Crystal  Symmetry  Functional  Shortest interatomic distance involving Zr [angstrom]
monoclinic ZrHfO₄  P2₁/c  r2SCAN  2.099